DFT results

Formula; System; Functional; Remark; Shortest bond length Hf-O [Å]; Longest bond length Hf-O [Å]; Bond length Hf-N (to the adsorbate) [Å]
clean m-HfO2(001); "surface Hf atom (bonded to 4 O, and to N of the adsorbate; 0.8 Å below the adsorbate-free surface's top heavy atom) beside reacted SiMe3(NHSiMe3) (split into C3H10NSi (on Hf) and C3H9Si (on O)), adsorbed at a surface density of 0.95 × 10¹⁴ per cm²"; r2SCAN+rVV10; "the surface is metastable, as it has a lower form; other products may be lower"; 1.91; 2.13; 2.21